DFT results

Task: estimate the MACE-MPA-0 (machine-learned potential) result for Sc3Co2RhPt6 (space group C2/m).
Answer: Voigt–Reuss–Hill shear modulus 84.82 GPa, Hill-averaged Young's modulus 221.1 GPa, highest phonon frequency at q = 0 for the cell used in the calculation 247.2 cm^-1, alloy formation enthalpy from the P4/mmm parent compounds ScRhPt2 and ScCoPt2 0.321 meV atom⁻¹, Poisson's ratio (Voigt–Reuss–Hill average) 0.304 and longitudinal wave speed c_L in a polycrystal 4.688 km s⁻¹